Computed values

We ran DD-PBE0 on HSE06 geometries on an interstitial Be atom in elemental silicon (Si) (charge +1, spin 1/2, about D3d symmetry, nucleus: Si with 1 Be at 2.30 Å and 4 Si at 2.35 to 2.43 Å, 2.3 Å from the atom with the most spin, mean of 6 alike) and found that its atomic spin population (Voronoi partitioning) is 0.023 electrons.
We ran DD-PBE0 on HSE06 geometries on a F dopant on an O site adjacent to a Ti dopant on a Hf site in monoclinic hafnium(IV) oxide in P21/c (charge -1, spin 1, on the O site with 3 Hf at a mean 2.08 Å, about C1 symmetry, nucleus: Hf with 7 O at 2.07 to 2.27 Å, 3.31 Å from the atom with the most spin) and found that its atomic spin population (Voronoi partitioning) is 0.011 electrons.
When C on Ge's site next to N on Ge's site in diamond-cubic Ge in Fd-3m (at the measured lattice, charge -2, spin 1/2, about C1 symmetry, nucleus: Ge with 4 Ge at 2.45 to 2.48 Å, 4.32 Å from the atom with the most spin) is calculated with PBEsol on HSE06 geometries (remark: probably depends on the cell's size), the atomic spin population (Voronoi partitioning) is 0.030 electrons.
When an As dopant on a Si site adjacent to a Hf dopant on a Si site in alpha-quartz silicon(IV) oxide in P3221 (charge 0, spin 1/2, about C1 symmetry, nucleus: Si with 4 O at 1.61 to 1.62 Å, 3.11 Å from the atom with the most spin) is calculated with PBEsol on HSE06 geometries (remark: this charge is never the stable one), the atomic spin population (Voronoi partitioning) is 0.010 electrons.
We ran PBEsol on HSE06 geometries on an Al dopant on an Y site adjacent to a Zr dopant on an Y site in cubic yttrium sesquioxide in Ia-3 (charge 0, spin 1/2, on the Y site with 6 O at a mean 2.28 Å and the Y site with 6 O at a mean 2.28 Å, about C1 symmetry, nucleus: Zr with 6 O at 2.01 to 2.23 Å, part of the defect, 6.01 Å from the atom with the most spin) and found that its atomic spin population (Voronoi partitioning) is 0.001 electrons.
We ran r²SCAN on HSE06 geometries on Au on Ga's site in zinc-blende GaAs in F-43m (charge 0, spin 1, about C3v symmetry, nucleus: Ga with 4 As at 2.43 to 2.46 Å, 3.97 Å from the atom with the most spin, mean of 3 alike) (remark: the ground state is unsure; sensitive to the k-mesh) and found that its atomic spin population (Voronoi partitioning) is 0.013 electrons.
We ran DD-PBE0 on HSE06 geometries on an Au dopant on a Si site in 4H-carborundum in P63mc (4H polytype, charge -2, spin 1/2, on the hexagonal site of Si, about Cs symmetry, nucleus: Si with 4 C at 1.84 to 1.90 Å, 3.07 Å from the atom with the most spin, mean of 2 alike) and found that its atomic spin population (Voronoi partitioning) is 0.021 electrons.
When a N dopant on an O site adjacent to a Zn dopant on a Sn site in rutile tin(IV) oxide (charge 0, spin 1/2, about C1 symmetry, nucleus: Sn with 5 O at 2.03 to 2.08 Å and 1 N at 2.17 Å, 2.17 Å from the atom with the most spin) is calculated with HSE06, the atomic spin population (Voronoi partitioning) is -0.003 electrons, the s-projected spin magnetization within the atom's PAW sphere is -0.006 electrons, the local p-channel spin population (PAW-sphere projection) is -0.005 electrons, the d-orbital spin population in the atom's PAW sphere is 0.001 electrons and the f-projected spin magnetization within the atom's PAW sphere is 0.003 electrons.
We ran HSE06 on an Y dopant on a Zr site adjacent to an interstitial H atom in monoclinic zirconium(IV) oxide in P21/c (charge -1, spin 1/2, about C1 symmetry, nucleus: Zr with 7 O at 2.08 to 2.26 Å, 3.24 Å from the atom with the most spin) (remark: this charge is never the stable one) and found that its atomic spin population (Voronoi partitioning) is 0.158 electrons, its s-projected spin magnetization within the atom's PAW sphere is 0.012 electrons, its local p-channel spin population (PAW-sphere projection) is 0.001 electrons, its d-orbital spin population in the atom's PAW sphere is 0.109 electrons and its f-projected spin magnetization within the atom's PAW sphere is 0.001 electrons.
We ran DD-PBE0 on HSE06 geometries on substitutional Mo in cubic diamond (carbon) (charge 0, spin 1, about Td symmetry, nucleus: Mo with 12 C at 1.86 to 2.59 Å, part of the defect and with the most spin) and found that its atomic spin population (Voronoi partitioning) is 1.452 electrons.
We ran DD-PBE0 on HSE06 geometries on an Al dopant on a Si site adjacent to an Al dopant on a Si site in β-trisilicon tetranitride (charge -1, spin 1/2, about Cs symmetry, nucleus: Si with 4 N at 1.69 to 1.75 Å, 3.43 Å from the atom with the most spin, mean of 4 alike) and found that its atomic spin population (Voronoi partitioning) is 0.000 electrons.
When a Ga dopant on a P site in indium monophosphide (InP) (charge 0, spin 1, about C3v symmetry, nucleus: Ga with 4 In at 2.54 to 2.69 Å, part of the defect and with the most spin) is calculated with PBEsol on HSE06 geometries (remark: the ground state is unsure), the atomic spin population (Voronoi partitioning) is 0.524 electrons.